crystal; space group; system; method; remark; result
third transition state in the aqueous cleavage of the Ge-Ge bond of GeH2F-GeH3 (a cluster model of germanium) by OH⁻; -; "3 further explicit waters, etchant at 1 mol/L, associative path; at this point: H transfer"; B3LYP-D4/C-PCM; -; "Ge-Ge distance (bond to the leaving group) 4.149 Å; magnitude of the imaginary frequency 1360 cm-1"
Al(acac)I adsorbed on Al/Ir-terminated IrAl(110); -; acac: acetylacetonate; rev-vdW-DF2; -; "shortest bond from adsorbate Al to surface Ir 2.41 Å; shortest bond from adsorbate Al to surface Al 2.78 Å; shortest bond from adsorbate C to surface Al 2.36 Å; shortest bond from adsorbate C to surface Ir 2.19 Å; shortest bond from adsorbate O to surface Al 1.89 Å; shortest bond from adsorbate I to surface Ir 2.83 Å"
one Al atom on freestanding single-layer h-BN with an isolated N monovacancy; -; -; r2SCAN+rVV10; not checked against measurements; "barrier to pass through the sheet from where it lands (from above) 2.49 eV; barrier to pass through the sheet from where it lands (from below) 2.49 eV"
(001)-oriented SrRuO3/P4mm-BaTiO3/SrRuO3 heterostructure with RuO2-terminated electrodes under short-circuit boundary conditions; -; 17 cation planes thick, ending in BaO, cubic perovskite SrRuO3 strained to fit the film, abrupt single-domain model, with Pb in place of all the outermost cations at its top interface; TASK on r2SCAN+rVV10 geometries; "not checked against measurements; sensitive to spin; a band edge is near the Fermi level in r2SCAN+rVV10, so carriers may spill into the film; such voltages were far off in lab checks, mostly with the wrong sign"; built-in voltage (top electron barrier minus bottom, at zero displacement field) -0.06 V
hydroxylated anatase TiO2(001), with 4.7 terminal OH per nm², after adsorbing 4.7 HF per nm²; -; 1.28 nm² cell; r2SCAN+rVV10; a rebuilt layer, which a real surface needn't reach; "mean Bader charge before the modification (surface Ti bonded to 1 F of the added atoms) 2.31 e; mean Bader charge after the modification (surface Ti bonded to 1 F of the added atoms) 2.37 e; mean length of the intact back bonds to O before the modification (surface Ti bonded to 1 F of the added atoms) 1.918 Å; mean length of the intact back bonds to O after the modification (surface Ti bonded to 1 F of the added atoms) 1.916 Å"
amorphous In-Zn oxide (In:Zn = 1:3); -; "O atom (bonded to 1 In and 3 Zn; 2.88 Å from the defect) at an O vacancy holding one H (charge -1; as H on metal; the missing O was bonded to 1 In and 3 Zn; nearest metals Zn at 2.0 Å, Zn at 2.1 Å, Zn at 2.4 Å, In at 2.5 Å and Zn at 3.1 Å)"; r2SCAN meta-GGA; "not checked against measurements; a learned potential made the glass; it may ionize in a larger cell; metals trap two of the electrons, and in HSE06 such forms are almost never as stable as charge +1; includes a lasting rearrangement of the glass; without the cell's charged background, about 0.2 eV higher per unit of positive charge; with the core hole its sign may differ"; "initial-state O 1s binding-energy shift (relative to its element's mean in the defect-free film) 0.38 eV; initial-state O 1s binding-energy shift (relative to the same atom without the defect) 0.18 eV"
(110) face of silicon in which every outermost atom carries one hydrogen atom; -; reaction Si-H* + BuSH → Si-SBu* + H2 (BuSH = butanethiol), cell footprint 1.25 nm²; r2SCAN+rVV10; this method missed its lab check on barriers; "activation barrier (from the adsorbed state) 1.78 eV; transition-state energy (relative to the separated reactants) 1.40 eV"
non-crystalline Si3N4 with 4.3 surface NH2 and 4.3 surface NH per square nanometer; -; "(cyclopentadienyl)tris(dimethylamido)hafnium adsorbed on a full inhibitor layer of methanesulfonic acid (bound by MeSO3H + NH2* → CH3SO3* + NH3; 3.4 per nm²), less one molecule per cell,, cell footprint 1.16 nm²"; transition-state theory on optB88-vdW//r2SCAN+rVV10; "not checked against measurements; one patch of a glass that a learned potential made; the slab has a lower form; with estimated vibrations"; "Arrhenius activation energy of molecular desorption (250 °C) 1.13 eV; log10 of the rate constant of molecular desorption in s⁻¹ (150 °C) 5.7; log10 of the rate constant of molecular desorption in s⁻¹ (250 °C) 8.2; log10 of the rate constant of molecular desorption in s⁻¹ (350 °C) 10.0"
rupture of the silicon–silicon bond in a Si(SiH3)(OH)2-SiH3 cluster representing silicon by HO2⁻ in aqueous medium without loss of the oxygen–oxygen bond; -; 3 added explicit waters, c(etchant) = 1 mol/L, along the associative path; PBE0-D3(BJ)/SMD//B3LYP-D4; this method missed its lab check; "Gibbs energy of the reactant complex relative to the separated reactants (25 °C) -18.9 kJ/mol; Gibbs energy of the first transition state relative to the separated reactants (Si-O forms, 25 °C) 18.8 kJ/mol; Gibbs energy of the intermediate relative to the separated reactants (adduct, 25 °C) -2.1 kJ/mol; Gibbs energy of the second transition state relative to the separated reactants (Si-Si breaks and H transfer, 25 °C) 20.7 kJ/mol; Gibbs energy of the product complex relative to the separated reactants (25 °C) -89.7 kJ/mol"
reaction Cu(OAc)(g) → Cu(g) + OAc(g); -; -; CCSD(T)//ωB97X-D3(BJ); not checked against measurements; bond dissociation energy at 0 K 3.69 eV
amorphous InGaZnO4 of low density (5.53 g/cm³); -; "O atom (neighbours Ga at 1.85 Å (which has 4 O), Ga at 1.89 Å (4 O), Zn at 2.03 Å (4 O); 2.53 Å from the defect) at an O vacancy (charge +2; the missing O was bonded to 1 In, 1 Ga and 1 Zn; nearest metals Zn at 2.4 Å, In at 2.5 Å, Ga at 2.7 Å, Zn at 3.0 Å and In at 3.2 Å)"; HSE06 on r2SCAN geometries; "such values missed their lab check; a learned potential made the glass"; "quadrupole coupling C_Q of ¹⁷O 4.94 MHz; field-gradient asymmetry η 0.18"
gas-phase dissociation WCp(CO) → W(CO) + Cp; -; -; ωB97M-V//ωB97X-D3(BJ); "not checked against measurements; a ground state's spin is unsure"; bond dissociation energy at 0 K 4.72 eV
substitutional N at the O site in amorphous Ga2O3; -; O site, originally CN = 3 with r(O–Ga) = 1.83, 1.93, 1.95 Å; r2SCAN meta-GGA; "a learned potential made the glass; not checked against measurements, and a related check on crystals missed; one site in one model"; transition level above valence band (+1/-1) 1.11 eV
isolated slab with 8 metal-atom layers built from bulk ferroelectric Pca21 ZrO2 in the (101) orientation; -; polar axis [001], 37 Å² surface cell with 1 × (N substituted for O on the P+ surface, H⁺ adsorbed on the P− surface); HSE06 on r2SCAN+rVV10 geometries; "not checked against measurements; sensitive to the arrangement of H; the k-mesh can miss a band edge"; "ionisation energy (polarization's positive face) 6.53 eV; ionisation energy (polarization's negative face) 5.99 eV; electron affinity (polarization's positive face) 2.17 eV; electron affinity (polarization's negative face) 1.62 eV; calculated band gap (counting any surface states) 4.36 eV"
orthorhombic B2 Co1 Mo2; Immm, no. 71; -; r2SCAN + Boltzmann transport; this method missed its lab check; "phonon-limited resistivity at 295 K (along a) 20.3 μΩ cm; phonon-limited resistivity at 295 K (along b) 15.9 μΩ cm; phonon-limited resistivity at 295 K (along c) 26.9 μΩ cm; phonon-limited resistivity at 295 K (averaged over directions) 20.1 μΩ cm"
an isolated pair of neutral Ar and Br atoms; -; lowest electronic state found, relative to the separate atoms; scalar-relativistic CCSD(T); not checked against measurements; "interaction energy (1.5 Å apart) 19.09 eV; interaction energy (1.6 Å apart) 13.87 eV; interaction energy (1.8 Å apart) 7.095 eV; interaction energy (2 Å apart) 3.553 eV; interaction energy (2.2 Å apart) 1.736 eV; interaction energy (2.4 Å apart) 0.822 eV"
a-SiO2 slab with 4.1 surface OH per nm²; -; reaction O-H* + MoCl5 → O-MoCl4* + HCl, cell footprint 1.45 nm²; rev-vdW-DF2//r2SCAN+rVV10; "not checked against measurements; one patch of a glass that a learned potential made; the slab has a lower form"; "reaction energy (from the separated reactants to the adsorbed products) -0.45 eV; reaction energy (from the separated reactants to the separated products) -0.15 eV; reaction energy (from the separated reactants to the separated products, with the surface annealed) -0.39 eV; desorption energy of the gaseous product 0.31 eV"
fluorosilicate glass (SiOF) with 7% F (modelled as Si36F8O68); -; reaction Si-F + H2 → Si-H + HF of one molecule with one Si-F bond, at one 1.58 Å bond picked as typical, with the attacked Si bonded to F at 1.58, O at 1.61, O at 1.61 and O at 1.61 Å, and the leaving F to 1 Si, in the product; r2SCAN+rVV10; the glass is a bond-switching model; "Bader charge of the attacked Si 3.12 e; Bader charge of the molecule's attacking H -0.65 e"
(110) surface of molybdenum carrying 0.9 I per nm² on the terrace; -; etch step *MoI2 + *I → MoI3(g) (the Mo is an adatom, and takes I from the terrace), simulation cell with a 1.12 nm² cross-section parallel to the surface; r2SCAN+rVV10; -; Bader charge of the reacting I atom at the transition state -0.47 e
short-circuited TiN(111)/Al0.67Sc0.33N(0001)/TiN(111) capacitor with a wurtzite film and Ti-terminated electrodes; -; tFE = 10 cation layers, ordered alloy (minority-cation zigzag chains), B1-TiN strained to match the FE, single domain, abrupt electrode/FE interfaces; LDA on r2SCAN+rVV10 geometries; "the same calculation in r2SCAN+rVV10 missed its lab check; the electrode is strained by up to 5.6%; includes any change in the interface's bonding"; change in the electron barrier on polarization switching (pointing away from the electrode minus toward it) -0.95 eV
gas-phase negative-ion formation process TaBr + e⁻ → Br⁻ + Ta; -; -; CCSD(T)//ωB97X-D3(BJ); "not checked against measurements; a ground state's spin is unsure; an atom's spin-orbit lowering may be too small"; thermochemical threshold energy at 0 K 0.30 eV
a-InGaZnO (In:Ga:Zn = 3:1:1); -; "O atom (bonded to 1 In, 1 Ga and 2 Zn; 3.83 Å from the defect) at interstitial H (charge -1; as H on metal; nearest metals In at 1.8 Å, Zn at 1.9 Å, Ga at 2.7 Å, In at 2.9 Å and In at 3.3 Å)"; r2SCAN meta-GGA; "such values missed their lab check; a learned potential made the glass; usually not the lowest form at this charge; the sign means little, as η is near 1"; "quadrupole coupling C_Q of ¹⁷O -1.72 MHz; field-gradient asymmetry η 0.99"
reactant-side complex (gas-phase oxidative addition, RhCl(PF3) + N2H4 → Rh(NH2)2Cl(PF3)); -; on the triplet surface; PW6B95-D3(BJ)//ωB97X-D3(BJ); not checked against measurements; enthalpy at 298 K relative to the separated reactants -99.2 kJ/mol
gas-phase reaction BH2(iPr) → BH3 + propene; -; -; PBE0-D3(BJ); -; "magnitude of the transition state's imaginary frequency 70 cm-1; C-H distance in the transition state (breaking bond) 1.897 Å; B-C distance in the transition state (breaking bond) 1.808 Å; B-H distance in the transition state (forming bond) 1.222 Å"
O vacancy filled by one H in amorphous In-Ga-Zn oxide, In:Ga:Zn atomic ratio 10:1:1; -; +1 charge state, H–In bond lengths 1.84 Å and 1.99 Å, shortest H···O distance 2.79 Å; r2SCAN meta-GGA; "a learned potential made the glass; this method's wavenumbers just missed their lab check"; "highest harmonic wavenumber of H 1484 cm-1; Bader charge of H -0.45 e"
HfSiO4; I41/amd; F on O's site next to a vacancy of O, in its lowest form at each charge; HSE06 hybrid DFT; not checked against measurements; "change in formation energy at a hydrostatic volume change of -1.5% (charge +1, Fermi level at the valence band top) -64 meV; change in formation energy at a hydrostatic volume change of +1.5% (charge +1, Fermi level at the valence band top) 52 meV; change in formation energy at -2% biaxial strain in the (001) plane (charge +1, Fermi level at the valence band top) -138 meV; change in formation energy at +2% biaxial strain in the (001) plane (charge +1, Fermi level at the valence band top) 46 meV; change in formation energy at -1% strain under uniaxial stress along [100] in the most favourable orientation (charge +1, Fermi level at the valence band top) -62 meV; change in formation energy at +1% strain under uniaxial stress along [100] in the most favourable orientation (charge +1, Fermi level at the valence band top) -16 meV"
an isolated pair of neutral Zn and Ta atoms; -; lowest electronic state found, relative to the separate atoms; scalar-relativistic CCSD(T); "not checked against measurements; lacks spin-orbit coupling, which matters here"; "interaction energy (1.6 Å apart) 12.50 eV; interaction energy (1.8 Å apart) 5.843 eV; interaction energy (2 Å apart) 2.540 eV; interaction energy (2.2 Å apart) 0.913 eV; interaction energy (2.4 Å apart) 0.194 eV; interaction energy (2.6 Å apart) -0.113 eV"
gas-phase reaction Cu(hfac)(PF3) → Cu(hfac) + PF3; -; hfac: hexafluoroacetylacetonato; a collision-limit estimate on r2SCAN-D4//PBE0-D3(BJ); not checked against measurements; "log10 of an upper bound on the high-pressure rate constant in s⁻¹ (200 °C) -1.3; log10 of an upper bound on the high-pressure rate constant in s⁻¹ (300 °C) 2.1; log10 of an upper bound on the high-pressure rate constant in s⁻¹ (400 °C) 4.5"
gaseous CI2; -; name: diiodomethylene; ωB97M-V//ωB97X-D3(BJ); -; "vertical ionization energy 8.78 eV; adiabatic ionization energy 8.18 eV"
RuAl; Pm-3m; (5 5 -1) surface, unreconstructed, vicinal to (110), second lowest-energy edge termination in PBEsol at midway chemical potentials, whose least coordinated atom is Ru with 7 neighbours, with 0.5 fewer Al atoms per period than the crystal and its terraces would have; DFT (PBEsol); not checked against measurements; surface energy (chemical potentials midway between the pure elements' limits) 2.92 J/m²
gas-phase dissociation Mo(MeCp)(CO)2 → Mo(MeCp)(CO) + CO; -; -; PBE0-D3(BJ)//ωB97X-D3(BJ); "not checked against measurements; a ground state's spin is unsure"; bond dissociation energy at 0 K 2.22 eV
substitutional F on the O site in amorphous In-Zn-O (In:Zn = 1:1); -; in place of an O atom that was bonded to four In atoms at 2.10, 2.14, 2.17 and 2.18 Å; HSE06 (relaxed in HSE06); "a learned potential made the glass; not checked against measurements; one site in one model"; "reaction energy of filling the O vacancy (negative if favourable) (from ½F2, charge 0 when empty and +1 when filled, Fermi level at the conduction band minimum) -4.28 eV; reaction energy of filling the O vacancy (negative if favourable) (from ½F2, charge +2 when empty and +1 when filled, Fermi level at the conduction band minimum) -3.75 eV"